(123̄5)-oriented Li₂MgNi₂ surface in R3̄m, no spin / PBEsol / E_surf 0.89 J/m2
(111)-oriented cubic Ge₂In₂O₇ surface / r2SCAN+rVV10 (remark: may be polar) / E_surf 1.89 J/m2
Ba4HfO6 in R-3c, (10-10) surface / r2SCAN / E_surf 0.78 J/m2
Ag5BiF8 in I-4m2, (100) surface / r2SCAN / E_surf 0.43 J/m2
(104)-oriented Cd₁₄GeTe₁₆ surface in P4̄2m / r2SCAN+rVV10 (remark: may be polar) / E_surf 0.41 J/m2
(100)-oriented HLiO₄Te surface in Pc / r2SCAN+rVV10 / E_surf 0.58 J/m2
Ni4Pt5 in C2/m, (310) surface / r2SCAN / E_surf 1.72 J/m2
(111)-oriented AlB₂Co₅Zr₂ surface in P4/mbm / r2SCAN / E_surf 2.59 J/m2